DFT results

crystal  space group  system  functional  remark  result
Mo(N(CH3)2)4* on Mo(321) with a preadsorbed H coverage of 10.8 nm⁻²  -  simulation cell of 1.67 nm² in the surface plane  optB88-vdW//rev-vdW-DF2  the same calculation in rev-vdW-DF2 missed its lab check on clean surfaces  adsorption energy (negative values indicate binding) -2.80 eV
HfSiO4  I41/amd  La on Hf's site next to La on Hf's site, charge -1, spin 1/2, about C2h symmetry, nucleus: Hf with 8 O at 2.07 to 2.33 Å, 4.51 Å from the atom with the most spin, mean of 2 alike  PBEsol on HSE06 geometries  -  net spin within the atom's Voronoi cell -0.002 electrons
wurtzite ZnO with Li on 4.17% of the cation sites and compensating vacancies on 2.08% of the O sites  -  unstressed, disorder represented by a single Zn46Li2O47 quasirandom cell  DFT (LDA)  not checked against measurements  longitudinal bulk acoustic wave velocity along the c axis, open circuit 6.37 km/s
gas-phase dissociation Sc(NH2)(OiPr)2 → Sc(NH2)(OiPr) + OiPr  -  -  PBE0-D3(BJ)//ωB97X-D3(BJ)  not checked against measurements  D_0 4.88 eV
α-cristobalite SiO2(101) with 4.9 single silanols per nm²  -  reaction O-H* + SnI4 → O-SnI3* + HI (first ligand exchange), 1.63 nm² cell  transition-state theory on HSE06-D3(BJ)//r2SCAN+rVV10 with a ωB97M-V cluster correction  r2SCAN+rVV10 missed its lab check on barriers  log10 of the number of barrier crossings per second per free site from the gas at 1 Torr and 100 °C -6.7; log10 of the number of barrier crossings per second per free site from the gas at 1 Torr and 200 °C -5.5; log10 of the number of barrier crossings per second per free site from the gas at 1 Torr and 300 °C -4.8; log10 of the number of barrier crossings per second per free site from the gas at 1 Torr and 400 °C -4.3; lg(k/s⁻¹) for passage over the barrier from the adsorbed state at 100 °C -5.7; lg(k/s⁻¹) for passage over the barrier from the adsorbed state at 200 °C -2.1
wurtzite GaN  P63mc  In on Ga's site next to a vacancy of Ga, charge -3  DFT-r2SCAN  such values missed their lab check, which had only other elements  initial-state Ga 2p core-level binding-energy shift relative to the perfect crystal, averaged over 4 atoms 2.8 Å from the defect center -1.44 eV; initial-state Ga 2p core-level binding-energy shift relative to the perfect crystal, averaged over 2 atoms 3.5 Å from the defect center -1.38 eV; initial-state shift in Ga 2p core-electron binding energy (ΔCEBE) from its perfect-crystal value, for a single atom 3.9 Å from the defect center -1.38 eV; initial-state shift in Ga 2p core-electron binding energy (ΔCEBE) from its perfect-crystal value, for a single atom 4.1 Å from the defect center -1.34 eV; initial-state Ga 2p core-level binding-energy shift relative to the perfect crystal, averaged over 2 atoms 4.5 Å from the defect center -1.35 eV
theta-aluminum(III) oxide  -  migration of the K interstitial, path: the lowest for long-range travel along one line, charge +1  DFT-r2SCAN  not checked against measurements  lowest eigenvalue of the saddle-point elastic dipole tensor relative to the orientation-averaged ground state (positive for lattice expansion) -23.2 eV; middle eigenvalue of ΔP = P_saddle − ⟨P_ground state⟩, with ⟨ ⟩ the average over orientations (positive for lattice expansion) 8.3 eV; max. principal value of the migration dipole tensor, transition state minus orientational average of the ground state (> 0 for expansion) 17.1 eV
an extra Cl atom in amorphous Ta50Si20N30  -  in one cell, at the most stable site, with nearby atoms Ta 2.48, Ta 2.48, Ta 2.55, N 2.75, N 2.78, N 2.81, Ta 2.89, Ta 3.04 Å away, without zero-point energy  DFT-r2SCAN  not checked against measurements; a site's energy may be too low, if the glass itself settled; a most stable site has a host atom moved to another place, and a lower one may have been missed; a learned potential made the glass  solution energy E_sol at the lowest-energy site (per atom, referenced to Cl2 gas) -0.14 eV
gas-phase ligand exchange Ni(CH2CHCH2)Cp + In(CH3)3 → Ni(CH3)Cp + In(CH2CHCH2)(CH3)2  -  -  ωB97M-V//ωB97X-D3(BJ)  not checked against measurements  ΔrH(298 K) 102.9 kJ mol⁻¹; molar Gibbs energy change on reaction at 100 °C and a pressure of 1 bar 87.1 kJ mol⁻¹; molar Gibbs energy change on reaction at 200 °C and a pressure of 1 bar 83.4 kJ mol⁻¹; molar Gibbs energy change on reaction at 300 °C and a pressure of 1 bar 79.7 kJ mol⁻¹; molar Gibbs energy change on reaction at 400 °C and a pressure of 1 bar 76.1 kJ mol⁻¹
amorphous In-Ga-Zn oxide (In:Ga:Zn = 2:1:1)  -  H atom (neighbours Zn at 1.70 Å (which has 3 O), In at 1.85 Å (4 O), In at 2.26 Å (4 O); nearest O at 2.37 and 2.48 Å) at an O vacancy holding one H (charge -1; as H on metal; the missing O was bonded to 3 In and 1 Zn; nearest metals Zn at 1.7 Å, In at 1.9 Å, In at 2.0 Å, In at 2.4 Å and Ga at 3.7 Å)  DFT-r2SCAN  such values missed their lab check, which had only other elements; a learned potential made the glass; it may ionize in a larger cell; metals trap two of the electrons, and in HSE06 such forms are almost never as stable as charge +1  C_Q(²H) 0.059 MHz; EFG tensor asymmetry 0.34
amorphous indium zinc oxide with an atomic In:Zn ratio of 1:3  -  In atom (bonded to 6 O; 3.90 Å from the defect) at interstitial H (charge -1; as H on metal; nearest metals Zn at 1.7 Å, In at 1.9 Å, Zn at 2.2 Å, In at 2.5 Å and Zn at 2.9 Å)  LAK on r2SCAN geometries  such values missed their lab check, which had only other elements; a learned potential made the glass; usually not the lowest form at this charge  C_Q(¹¹⁵In) -212 MHz
reaction Si2H6* → SiH3SiH2* + H* on Si-terminated NbSi2(10-12) precovered with 3.9 N(CH3)2 per nm²  -  simulation cell of 1.53 nm² in the surface plane  harmonic transition-state theory on rev-vdW-DF2  this method missed its lab check on clean surfaces' barriers; the layer rearranges into a higher form than its reference, and a lower one may exist  common logarithm of the reaction probability per surface collision from the gas phase at 300 °C, layer blocking not included -1.1
rutile SnO2  P42/mnm  In on Sn's site, net spin 2 μB at charge +1 and 1 μB at charge 0  DD-r2SCAN + one-dimensional multiphonon theory with HSE06 coupling  from an extrapolated curve; such values missed their lab check badly, and real capture can be far faster  hole capture cross-section σp at room temperature via direct multiphonon emission, defect charge q = 0 before capture 8.5e-15 cm²
RhCl3* → RhCl2* + Cl* step on a RhSi(011) surface (MnP type, b < a < c) terminated by Si and precovered with 12.6 Si atoms per nm²  -  simulation cell of 1.58 nm² in the surface plane  harmonic transition-state theory on optB88-vdW//rev-vdW-DF2  the same calculation in rev-vdW-DF2 missed its lab check on clean surfaces' barriers; the surface itself rearranges; the layer rearranges into a higher form than its reference, and a lower one may exist; it may split as it lands; the search may have missed a lower arrangement of the layer; only an estimate, as no saddle converged; may be too fast, as any rise to the separated fragments isn't counted  log10 kf(200 °C) in s⁻¹ 7.6; log10 kf(300 °C) in s⁻¹ 8.4; log10 kf(400 °C) in s⁻¹ 8.9
m-Hf0.5Zr0.5O2 (-111) slab in vacuum (P21/c, 6 cation layers)  -  Hf and Zr in alternate planes, 2×1 cell, bare, doped with 2 La for Hf and 1 O vacancy per 88 Å² cell, dopants in the second cation layer  r2SCAN+rVV10  this method missed its lab check  segregation energy, E(La at site) − E(La at slab centre) -0.098 eV per La
CdTe  F-43m  in biaxial tension in (111), equal strains in the plane, free along its normal  DFT-r2SCAN  -  out-of-plane strain at 12% biaxial strain -7.9 %; out-of-plane strain at 14% biaxial strain -8.8 %
(10-10)-oriented LaCl3 surface  -  reaction La(NMe2)* + Cl* + HNMe2(g) → La(NMe2)2* + HCl(g) at a top La atom (originally bonded to 8 Cl), lateral cell area of 1.96 nm²  rev-vdW-DF2//r2SCAN+rVV10  not checked against measurements  reaction energy of the ligand's uptake 1.46 eV
O vacancy decorated with H and F near the interface of amorphous Al2O3 on amorphous SiO2  -  0.6 Å into the a-Al2O3 from interface 1  DFT-HSE06  one site in one model; a lower structure may be missing; includes a wider rearrangement of the stack; not checked against measurements  fixed-charge (q = +2) binding energy relative to free H and F atoms, positive if bound 8.55 eV; Eb relative to isolated H and F atoms (positive if bound), EF at the valence-band maximum of a-Al2O3 8.55 eV
(2×2) phase of fcc-site O on Pt(111) at 1/4 ML coverage  -  Ru atom (in C10H9Ru; bonded to 10 C, and to Pt of the surface) of the adsorbed product of the step RuCp2 → C10H9Ru* + H* (RuCp2 dissociates at a C-H bond of a ring), coverage = 0.94/nm2  PBEsol ΔSCF on r2SCAN+rVV10 geometries  not checked against measurements; the program warned about the relaxation's electronic state; the product may have lower forms; less sure for a transition metal in a compound  core-level Ru 3d5/2 binding-energy shift (relative to Ru bonded to 10 C in gaseous RuCp2, after adding the adsorbate-free surface's work function) 0.58 eV
the gas-phase protolysis Ga(C2H5)(CH3O)2 + CH3OH → Ga(CH3O)3 + C2H6  -  -  ωB97X-D3(BJ)  -  R_Ga–C (reacting bond in reactant 1) 1.95 angstrom; Mayer bond index for the Ga-C bond that reacts in the first reactant 1.06; atomic charge of Ga in the first reactant from Hirshfeld population analysis 0.60 e; length of the hydrogen–oxygen bond that reacts in the second reactant 0.96 angstrom; Mayer bond order in reactant 2 of the H–O bond involved in the reaction 0.98
single Sr atom on freestanding 1H-MoTe2 monolayer with an Te divacancy formed by removing the top and bottom Te atoms of one column  -  -  rev-vdW-DF2 on r2SCAN+rVV10 geometries  not checked against measurements; leaving the opening costs more  through-sheet diffusion barrier from where the atom lands 1.87 eV; trans-sheet penetration energy barrier measured from the deepest adsorption or binding site 2.22 eV
2H-tungsten(IV) selenide  -  Se vacancy defect next to a N dopant on a Se site, 2H polytype, at the measured lattice, charge +1, C3v symmetry, local vibrational mode: the 2nd highest of 2  DFT-r2SCAN  -  harmonic frequency 443 cm-1; ν̃_harm (¹⁴N → ¹⁵N at the defect's N) 431 cm-1
tantalum(III) nitride  P-6m2  vacancy-assisted Na migration, on the Ta sublattice, in a pair with one Ta vacancy  optB86b-vdW on r2SCAN geometries  the same calculation in r2SCAN missed its lab check; a structure wasn't relaxed in its final electronic state  Q at fixed vacancy concentration 2.15 eV
the reaction Rh(hfac)(CO)2* → Rh(CF3C(O)CC(CF3)O)(CO)2* + H* on Rh(111) precovered with 7.6 O per nm²  -  1.57 nm² cell, hfac: hexafluoroacetylacetonate  r2SCAN+rVV10//rev-vdW-DF2  the same calculation in rev-vdW-DF2 missed its lab check on clean surfaces' barriers; the layer rearranges into a higher form than its reference, and a lower one may exist; the layer has a lower arrangement that the search missed; the barrier may be too high, as the path starts above the reactants' lowest state; the surface itself rearranges; the search may have missed a lower arrangement of the layer; the slab's lower magnetic state isn't used  activation barrier relative to the adsorbed reactant 2.36 eV